Computed values

amorphous In-Zn oxide (In:Zn = 2:1), O atom (bonded to 2 In and 2 Zn; 2.72 Å from the defect) at an O vacancy (charge +2; the missing O was bonded to 3 In; nearest metals In at 2.4 Å, In at 2.5 Å, Zn at 2.8 Å, In at 3.2 Å and In at 3.4 Å) / LAK on r2SCAN geometries (remark: such values missed their lab check; a learned potential made the glass) / ¹⁷O quadrupolar coupling constant C_Q: 3.60 MHz
gaseous Mg(CF3)2, name: bis(trifluoromethyl)magnesium / G0W0@ωB97X-D3(BJ)//ωB97X-D3(BJ) (remark: not checked against measurements) / ionisation energy of occupied level 8, counted from the highest, degenerate levels grouped: 22.8 eV / ionisation energy of occupied level 9, counted from the highest, degenerate levels grouped: 37.5 eV / ionisation energy of occupied level 10, counted from the highest, degenerate levels grouped: 40.3 eV
third transition state in the aqueous cleavage of the Si-O bond of SiF3-OGa(OH)2(H2O) (a cluster model of a silicate of Ga) by H3PO4, 3 further explicit waters, etchant at 1 mol/L, associative path; at this point: Si-O forms / ωB97M-V/SMD//B3LYP-D4 / Wiberg bond index of the Si–O bond to the leaving group: 0.51 / charge of the central Si in Knizia's intrinsic atomic orbital scheme: 2.03 e / IAO-derived partial atomic charge on the O being displaced: -0.84 e / WBI(Si–O, forming): 0.04
otherwise H-terminated Si(001)-(2×1), reaction F* + H* → HF(g) (recombinative desorption) at facing atoms of two dimer rows (Si-F and Ge-H), in-plane supercell area of 2.36 nm² / transition-state theory on HSE06-D3(BJ)//r2SCAN+rVV10 with a ωB97M-V cluster correction (remark: r2SCAN+rVV10 missed its lab check on barriers; a state with two lone dangling bonds may have a lower, spin-polarized form; the products lie above the transition state) / log_10 of the elementary rate constant k in s⁻¹ for passage over the barrier at T = 400 °C: -10.0 / log_10 of the elementary rate constant k in s⁻¹ for passage over the barrier at T = 600 °C: -4.7 / log_10 of the elementary rate constant k in s⁻¹ for passage over the barrier at T = 800 °C: -1.3 / log_10 of the elementary rate constant k in s⁻¹ for passage over the barrier at T = 1000 °C: 1.0
layered hexagonal AlN co-doped with 16.7 cat% Mg and 16.7 cat% Zr, held flat, in-plane cell vectors of the wurtzite phase's (0001) plane scaled by 0% biaxial strain, one special quasi-random Al32Mg8Zr8N48 cell / r2SCAN (remark: not checked against measurements) / energy relative to the wurtzite film: 262.3 meV per formula unit
cubic MgZn7Se8 (F-43m, #216), Zn-site Pt (PtZn), ordered-alloy cell, site 4b, Se coordination number 4, mean interatomic distance to these Se atoms 2.47 Å / DD-RSH-CAM (remark: a charge may not be stable) / q_min (lowest stable charge state): -2 e
defect complex of N_O and H near the interface of amorphous HfO2 on amorphous In2O3, within non-crystalline In2O3, 5.5 Å from interface no. 1 / HSE06 (remark: one site in one model; one charge is only metastable; the passivant doesn't stay bonded at the defect; a nearby site is lower; a lower state of another sort isn't counted; includes a wider rearrangement of the stack; an unsure charge correction; this method missed its lab check) / thermodynamic transition level ε(+6/+5) relative to the valence band maximum of amorphous In2O3: 3.79 eV / thermodynamic transition level ε(+5/+4) relative to the valence band maximum of amorphous In2O3: 3.09 eV
tetragonal ZrSiO4 (I4_1/amd, #141), Si-site Pd (PdSi) / G₀W₀@r2SCAN + r2SCAN relaxation energies (remark: less sure for a partly filled d or f shell; the host's gap may be too narrow; not converged with the cell's size; not checked against measurements) / (+1/0) charge transition level above the VBM: 1.62 eV / (0/−1) charge transition level above the VBM: 2.51 eV / (−1/−2) charge transition level above the VBM: 3.95 eV / (−2/−3) charge transition level above the VBM: 5.17 eV
gas-phase formation of SiHCl2SiF3 and HF from SiF4 and SiH2Cl2 by silylation / ωB97X-D3(BJ) / molar reaction entropy ΔrS at T = 298 K and p = 1 bar: 5.1 J/(mol K) / ZPE contribution to the enthalpy of reaction: -3.1 kJ mol⁻¹
gaseous Pt(vtms)(CO)2, name: dicarbonyl(vinyltrimethylsilane)platinum / binary-encounter-Bethe (BEB) theory on Hartree-Fock orbitals with an ωB97M-V threshold (remark: not checked against measurements) / σ_max (total electron-impact ionization): 27.0 Å² / peak position of the electron-impact ionization cross section: 78 eV
beta-Ga2O3 (C2/m) containing 3.2×10²¹ phosphorus atoms per cubic centimeter in place of 8.33% of its gallium atoms, periodic neutral impurity centers of C1h symmetry, 4 O in the first coordination shell, pristine r2SCAN lattice vectors, non-SOC calculation / TASK on r2SCAN geometries (remark: not checked against measurements; another form is close in energy, and other methods may prefer it) / calculated P p gap-level centroid, E − E_VBM: 2.10 eV / calculated bottom of the P p level in the gap, above the valence band edge: 1.85 eV / calculated top of the in-gap P p band, measured from the valence band maximum: 2.29 eV / P p gap-state occupancy: 100 % / share on P of the P p level in the gap: 33 %
amorphous Ga-Zn mixed oxide with a molar Ga-to-Zn ratio of 1:5, Zn atom (bonded to 5 O at 2.00 to 2.21 Å), quenched, defect-free, sample ID 3 / HSE06 on r2SCAN geometries (remark: such values missed their lab check; a learned potential made the glass) / zinc-67 quadrupolar coupling C_Q: 16.6 MHz